With r2SCAN+rVV10, we obtain for the band of the Si-O stretch of OH bonded to Si (one mode per cell) at the reacting site after the step O-H* + SiMe3Cl → O-SiMe2Cl* + CH4 on a-SiO2 (4.1 OH/nm²) (cell covering 1.5 square nanometres) (remark: not checked against measurements; one small patch, and a learned potential made the glass; the product may have lower forms; less sure, as it couples to atoms that were held) an IR intensity per cell with the field normal to the surface of 51 km/mol.
Calculations on the band of the antisymmetric deformation of CH3 bonded to C (mixed with the scissor of CH2 bonded to C and N; 15 modes per cell) at the reacting site after the step Si-H* + Hf(NEt2)4 → Si-Hf(NEt2)3* + HNEt2 on H-terminated Si(100)-(2×1) (one H per dimer atom) (cell covering 1.2 square nanometres) with r2SCAN+rVV10 (remark: not checked against measurements; the product may have lower forms) yield an IR intensity per cell with the field normal to the surface of 20 km/mol.